harmonic transition-state theory on RPBE//rev-vdW-DF2 predicts that the reaction SiH3Cl* → SiH3* + Cl* on Ni/Si-terminated NiSi(111) precovered with 6.9 Cl per nm² (1.16 nm² cell) (remark: the surface itself rearranges; the layer rearranges into a higher form than its reference, and a lower one may exist; DFT didn't follow the whole path) has a log10 of the reactive sticking coefficient at 300 °C, neglecting site blocking by the layer of -26.7.

r²SCAN predicts that Zn on Ga's site next to interstitial Li in β-Ga2O3 (space group C2/m) (charge 0, on the Ga site with 6 O at 1.94 to 2.07 Å, atom: Li with 4 O at 1.81 to 2.11 Å, 1 Zn at 2.25 Å and 1 Ga at 2.33 Å, part of the defect) has a net Bader charge on Li in the ground state of 0.82 e.

ωB97M-V/SMD//B3LYP-D4 with no outer waters predicts that [Sn(C₆H₆O₇)(H₂O)] in aqueous solution (distorted seesaw, singlet, ligand bound by 1 alcohol OH and 2 carboxyl O, protonated at carboxyl O and coordinated alcohol O; ligand, in any protonation state: citrate) has an intrinsic atomic orbital (IAO) charge of the Sn atom of 1.18 e, a net IAO charge of the citrate ligand of -1.31 e, a net IAO charge on the coordinated water molecule of 0.13 e and a q_IAO(most positive H) of 0.433 e.

LAK ΔSCF on r2SCAN geometries predicts that an In atom (with a share of the trapped electrons; neighbours O at 2.12, 2.25, 2.26 and 2.37 Å; nearest metal Ga at 2.51 Å; 3.59 Å from the defect) at interstitial H (charge -1; as a hydroxyl; nearest metals Zn at 2.3 Å, Zn at 2.4 Å, In at 2.6 Å, Ga at 2.6 Å and Ga at 2.7 Å) in a-In–Ga–Zn–O with cation ratio In:Ga:Zn = 2:3:1 (remark: not checked against measurements; a learned potential made the glass; metals trap two of the electrons, and in HSE06 such forms are almost never as stable as charge +1; includes a lasting rearrangement of the glass; without the cell's charged background, about 0.2 eV higher per unit of positive charge) has an In 3d chemical shift in binding energy, referenced to the average of all In sites in the defect-free film of -0.36 eV.